First-principles data

crystal & theory & remark & Φ$_{Bn}$ [eV] & Φ$_{Bp}$ [eV] \\
\hline
Al (111) [Fm$\bar{3}$m] deposited on InF$_3$ (0001) [R$\bar{3}$c] & r2SCAN+rVV10 with HSE06 band edges & this method failed a lab check: a barrier's change between two metals on one substrate & 0.204 & 6.23 \\
W (100) [Pm$\bar{3}$n] deposited on MgTe$_2$ (100) [Pa$\bar{3}$] & r2SCAN+rVV10 with HSE06 band edges & this method failed a lab check: a barrier's change between two metals on one substrate & 1.38 & 0.364 \\
Pd$_{20}$Te$_7$ (10$\bar{1}$1) [R$\bar{3}$] deposited on Cu$_2$ZnSiS$_4$ (110) [Pmn2$_1$] & r2SCAN+rVV10 with HSE06 band edges & this method failed a lab check: a barrier's change between two metals on one substrate & 1.87 & 0.834 \\
Al (110) [Fm$\bar{3}$m] deposited on BeS (110) [F$\bar{4}$3m] & r2SCAN+rVV10 with HSE06 band edges & this method failed a lab check: a barrier's change between two metals on one substrate & 1.05 & 3.03 \\